Simulation summary

compound & space group & system & functional & remark & result \\
\hline
TaWMoSi$_6$ (tantalum tungsten molybdenum silicide) & Fmm2, orthorhombic & neutral Si monovacancy (V$_{Si}$) (next to 1 Mo, 5 Si, 3 Ta and 1 W), 27 atoms/cell & WC & doubtful: the average over energy may be far from the value at the Fermi level itself, and can even change the other way & density of states within about 0.4 eV of the Fermi energy 0.369 states/eV per atom \\
intermetallic SrPt$_2$ & Fd-3m, cubic & neutral H at an interstitial site (H$_{i}$), 24 atoms/cell & TPSS & - & density of states within about 0.4 eV of the Fermi energy 0.544 states/eV per atom \\
TiZrGe$_2$Si$_2$ & C2, monoclinic & - & r2SCAN & - & density of states within about 0.4 eV of the Fermi energy 0.313 states/eV per atom \\
omega-tungsten diboride & - & C dopant on a B site (C$_{B}$) (site 2 of 3), C doping level: 12.5% & PBE & - & density of states within about 0.4 eV of the Fermi energy 0.403 states/eV per atom \\
intermetallic AgCu$_5$Sn$_2$ & Pmm2, orthorhombic & Cd dopant on a Sn site (Cd$_{Sn}$) (site 1 of 2), Cd doping level: 12.5% & LDA & - & density of states within about 0.4 eV of the Fermi energy 0.269 states/eV per atom \\
ordered Zr$_{0.5}$Ti$_{0.5}$Si$_2$ & Amm2, orthorhombic & - & PBEsol & - & density of states within about 0.4 eV of the Fermi energy 0.276 states/eV per atom \\
inverse perovskite InTi$_3$C & - & - & revPBE & - & density of states within about 0.4 eV of the Fermi energy 0.709 states/eV per atom \\
intermetallic Lu$_2$Zn$_{17}$ & R-3m, rhombohedral & - & r2SCAN & - & density of states within about 0.4 eV of the Fermi energy 0.219 states/eV per atom \\
In2NAs & P3m1 & - & PBE & - & density of states within about 0.4 eV of the Fermi energy 0.189 states/eV per atom \\
ScAgGe (scandium silver germanide) & P31m, trigonal & Al dopant on a Ge site (Al$_{Ge}$) (next to 6 Ag and 3 Sc), 1 out of 18 & r2SCAN & - & density of states within about 0.4 eV of the Fermi energy 0.229 states/eV per atom \\
Pt2Si & I4/mmm & - & revTPSS & - & density of states within about 0.4 eV of the Fermi energy 0.266 states/eV per atom \\
stannite Cu2MnSnS4 & I-42m & Mg substituting for Cu, 25% Mg & PBE & - & density of states within about 0.4 eV of the Fermi energy 0.218 states/eV per atom; spin polarization near the Fermi level -23.29 %; net spin magnetisation per cell 9.05 μ_B; largest local magnetic moment (spin contribution) 4.023 μ_B \\